First-principles data

Within ωB97M-V/C-PCM//B3LYP-D4 with no outer waters, the aqueous complexation reaction [Fe(H2O)6]³⁺ + C2H2N3⁻ = [Fe(C2H3N3)(OH)(H2O)4]²⁺ + H2O (ligand, in any protonation state: 1,2,4-triazole) (remark: the same calculation in ωB97M-V/SMD missed its lab check) is found to have a common logarithm of the equilibrium binding constant at 25 °C of 32.3. the reaction [Cu(H2O)6]²⁺ + CH5N ⇌ [Cu(CH5N)(H2O)5]²⁺ + H2O in aqueous solution (ligand, in any protonation state: methylamine) was studied in LC-ωPBE-D3(BJ)/SMD//B3LYP-D4 with no outer waters (remark: the same calculation in ωB97M-V/SMD missed its lab check; the method's mean absolute error on like measurements is 8.8 log units), where its common logarithm of the equilibrium binding constant at 25 °C equals 8.9. Within ωB97M-V/SMD//B3LYP-D4 with 12 explicit outer waters, the inner-sphere complexation of [GaF(H2O)5]²⁺ with F⁻ in water to give [GaF2(H2O)4]⁺ and H2O (remark: this method missed its lab check; the method's mean absolute error on like measurements is 1.8 log units) is found to have a common logarithm of the equilibrium binding constant at 25 °C of 1.8 and a standard Gibbs free energy change for the reaction at 25 °C of -10.2 kJ/mol. Within ωB97M-V/SMD//B3LYP-D4 with 12 explicit outer waters, the reaction [In(CH3N5)(OH)(H2O)4]²⁺ + CH2N5⁻ ⇌ [In(CH2N5)(CH3N5)(OH)(H2O)3]⁺ + H2O in aqueous solution (ligand, in any protonation state: 5-aminotetrazolate) (remark: this method missed its lab check; the method's mean absolute error on like measurements is 1.8 log units) is found to have a common logarithm of the equilibrium binding constant at 25 °C of 3.9 and a standard Gibbs free energy change for the reaction at 25 °C of -22.4 kJ/mol. Within PBE0-D3(BJ)/SMD//B3LYP-D4 with 12 explicit outer waters, the aqueous-phase conversion of [Fe(H2O)6]³⁺ to [Fe(C4H4O6)(H2O)4]⁺ by uptake of C4H4O6²⁻ and loss of 2 H2O (ligand, in any protonation state: L-tartrate) (remark: the same calculation in ωB97M-V/SMD missed its lab check; the method's mean absolute error on like measurements is 2.2 log units) is found to have a common logarithm of the equilibrium binding constant at 25 °C of 9.9. the aqueous complexation reaction [In(H2O)6]³⁺ + H2PO4⁻ = [In(H2PO4)(H2O)5]²⁺ + H2O (ligand, in any protonation state: phosphate) was studied in LC-ωPBE-D3(BJ)/SMD//B3LYP-D4 with no outer waters (remark: the same calculation in ωB97M-V/SMD missed its lab check; the method's mean absolute error on like measurements is 8.8 log units), where its common logarithm of the equilibrium binding constant at 25 °C equals 9.5. Within LC-ωPBE-D3(BJ)/SMD//B3LYP-D4 with no outer waters, the aqueous complexation reaction [SnF3(H2O)3]⁺ + F⁻ = [SnF4(H2O)2]⁰ + H2O (remark: the same calculation in ωB97M-V/SMD missed its lab check; the method's mean absolute error on like measurements is 8.8 log units) is found to have a common logarithm of the equilibrium binding constant at 25 °C of 23.8. Within PBE0-D3(BJ)/SMD//B3LYP-D4 with no outer waters, aqueous F⁻ association ([LaF3(H2O)5] + F⁻ = [LaF4(H2O)3]⁻ + 2 H2O) (remark: the same calculation in ωB97M-V/SMD missed its lab check; the method's mean absolute error on like measurements is 8.8 log units) is found to have a common logarithm of the equilibrium binding constant at 25 °C of 12.2. Within ωB97M-V/C-PCM//B3LYP-D4 with no outer waters, the aqueous complexation reaction [Ru(H2O)6]³⁺ + CH3O3S⁻ = [Ru(CH3O3S)(H2O)5]²⁺ + H2O (ligand, in any protonation state: methanesulfonate) (remark: the same calculation in ωB97M-V/SMD missed its lab check) is found to have a common logarithm of the equilibrium binding constant at 25 °C of 14.0. [Ga(H2O)6]³⁺ + C6H5N3 ⇌ [Ga(C6H5N3)(H2O)5]³⁺ + H2O in water (ligand, in any protonation state: benzotriazole) was studied in ωB97M-V/SMD//B3LYP-D4 with 12 explicit outer waters (remark: this method missed its lab check; the method's mean absolute error on like measurements is 1.8 log units), where its common logarithm of the equilibrium binding constant at 25 °C equals -1.7 and its standard Gibbs free energy change for the reaction at 25 °C equals 9.4 kJ/mol. the substitution equilibrium [Au(H2O)4]³⁺ + Cl⁻ ⇄ [AuCl(H2O)3]²⁺ + H2O in aqueous medium was studied in r²SCAN-D4/SMD//B3LYP-D4 with no outer waters (remark: the same calculation in ωB97M-V/SMD missed its lab check; the method's mean absolute error on like measurements is 8.8 log units), where its common logarithm of the equilibrium binding constant at 25 °C equals 28.1. Within r²SCAN-D4/SMD//B3LYP-D4 with 12 explicit outer waters, [Cr(NH3)3(H2O)3]³⁺ + NH3 ⇌ [Cr(NH3)4(H2O)2]³⁺ + H2O in water (remark: the same calculation in ωB97M-V/SMD missed its lab check; the method's mean absolute error on like measurements is 1.9 log units) is found to have a common logarithm of the equilibrium binding constant at 25 °C of 2.4. Within DLPNO-CCSD(T)/CBS//B3LYP-D4 plus ωB97M-V/SMD solvation with no outer waters, the aqueous equilibrium [In(H2O)6]³⁺ + C3H5O3⁻ ⇌ [In(C3H5O3)(H2O)4]²⁺ + 2 H2O (ligand, in any protonation state: L-lactate) (remark: the same calculation in ωB97M-V/SMD missed its lab check; the method's mean absolute error on like measurements is 9.5 log units) is found to have a common logarithm of the equilibrium binding constant at 25 °C of 11.5. the reaction [Pb(H2O)6]²⁺ + C2H4NO2⁻ ⇌ [Pb(C2H4NO2)(H2O)3]⁺ + 3 H2O in aqueous solution (ligand, in any protonation state: glycinate) was studied in PBE0-D3(BJ)/SMD//B3LYP-D4 with no outer waters (remark: the same calculation in ωB97M-V/SMD missed its lab check; the method's mean absolute error on like measurements is 8.8 log units), where its common logarithm of the equilibrium binding constant at 25 °C equals 13.3. the aqueous-phase conversion of [Ce(H2O)8]³⁺ to [Ce(C2O4)(H2O)6]⁺ by uptake of C2O4²⁻ and loss of 2 H2O (ligand, in any protonation state: oxalate) was studied in PBE0-D3(BJ)/SMD//B3LYP-D4 with 12 explicit outer waters (remark: the same calculation in ωB97M-V/SMD missed its lab check; the method's mean absolute error on like measurements is 2.2 log units), where its common logarithm of the equilibrium binding constant at 25 °C equals 7.8. aqueous Cl⁻ association ([FeCl3(H2O)3] + Cl⁻ = [FeCl4]⁻ + 3 H2O) was studied in ωB97M-V/C-PCM//B3LYP-D4 with no outer waters (remark: the same calculation in ωB97M-V/SMD missed its lab check), where its common logarithm of the equilibrium binding constant at 25 °C equals 7.2.